1. SbOCl in P4/nmm: r2SCAN+rVV10 with the gap of HSE06, with independent particles imaginary refractive index k of the film at 193 nm 2.07, 193 nm refractive index (RI) of the film 2.85
2. Ca5CuO6 in C2/m, monoclinic: r2SCAN+U with the gap of HSE06, with independent particles imaginary refractive index k of the film at 193 nm 0.15, 193 nm refractive index (RI) of the film 2.28
3. MgS2 in Pa-3: r2SCAN with the gap of HSE06, with independent particles imaginary refractive index k of the film at 193 nm 0.29, 193 nm refractive index (RI) of the film 3.41
4. CdZnS2 in R3m, rhombohedral: r2SCAN with the gap of HSE06, with independent particles imaginary refractive index k of the film at 193 nm 1.29, 193 nm refractive index (RI) of the film 3.09